PSn2Zr6 (P-62m, no. 189)
functional: r2SCAN
unscreened free-carrier plasma energy ħω_p: 2.25 eV
lowest bare plasma energy over all polarisations: 1.47 eV
position of the lowest plasmon resonance: 16.66 eV
plasmonic figure of merit −ε′/ε″ at 633 nm: 0.24
αs (opaque sample): 45 %
daylight transmittance of a 10 nm film: 31 %

MgMn3Br8 (R-3m)
functional: r²SCAN+U+rVV10
theoretical minimum direct band gap: 3.67 eV